Calculated properties

Ba₂LaTaO₆ [C2/m, #12], -1% equibiaxial strain in (001) by PW91 => energy difference ΔE with respect to the unstrained lattice 1.853 meV/atom, mean in-plane stress σ∥ (positive = tensile) -1.789 GPa
Ga₃AlIn₂N₆ [P31m, #157], uniaxial strain ε = -1.5% along [11̄00] by GFN1-xTB (tight binding) => energy difference ΔE with respect to the unstrained lattice 1.136 meV/atom, σ (uniaxial, tension positive) -1.752 GPa